With HSE06, we obtain for a substitutional Sn impurity at the P site in GaP (charge 0, spin 1/2, about C1 symmetry, nucleus: P with 4 Ga at 2.34 to 2.37 Å, 3.91 Å from the atom with the most spin) (remark: the isotropic part lacks core polarization) an isotropic ³¹P hyperfine coupling constant of 43.2 MHz and a b(³¹P) (A∥ = a + 2b) of 22.5 MHz.
With DD-PBE0 on HSE06 geometries, we obtain for a substitutional Ga impurity at the P site in InP (charge -1, spin 1/2, about C1 symmetry, nucleus: P with 4 In at 2.56 to 2.57 Å, 4.24 Å from the atom with the most spin) (remark: the isotropic part lacks core polarization) an isotropic ³¹P hyperfine coupling constant of 57.9 MHz and a b(³¹P) (A∥ = a + 2b) of 19.2 MHz.